Calculated properties

* Cs2CaZn2S4 in C2/m: PET-OMAD-S+D3(BJ) (machine-learned potential) shear modulus (Hill average) 23.08 GPa, Young's modulus (Hill average) 57.63 GPa, Poisson's ratio (Hill average) 0.249, longitudinal speed of sound in a polycrystal 3.999 km/s, transverse speed of sound in a polycrystal 2.313 km/s, elastic Debye temperature 264.4 K
* BeS4Zn3 in P-43m, No. 215: PET-MAD-S 1.6 (machine-learned potential) shear modulus (Hill average) 42.38 GPa, Young's modulus (Hill average) 107.9 GPa, elastic constant C11 115.3 GPa, elastic constant C12 61.08 GPa, elastic constant C44 57.15 GPa, highest zone-centre vibration of the computed cell 509.6 cm⁻¹
* AlGa5PAs2Sb3 in Cm: MACE-MPA-0 (machine-learned potential) shear modulus (Hill average) 29.04 GPa, Young's modulus (Hill average) 74.04 GPa, highest zone-centre vibration of the computed cell 333.8 cm⁻¹, energy of mixing from Ga6PAs2Sb3 and Al6PAs2Sb3 in the Cm structure 4.739 meV/atom, Poisson's ratio (Hill average) 0.275, Vickers hardness (empirical estimate) 4.386 GPa
* BC3V2W2 in Cm, No. 8: PET-OMAD-S (machine-learned potential) shear modulus (Hill average) 126.0 GPa, Young's modulus (Hill average) 334.3 GPa, highest zone-centre vibration of the computed cell 663.3 cm⁻¹, Poisson's ratio (Hill average) 0.327, longitudinal speed of sound in a polycrystal 6.528 km/s, transverse speed of sound in a polycrystal 3.309 km/s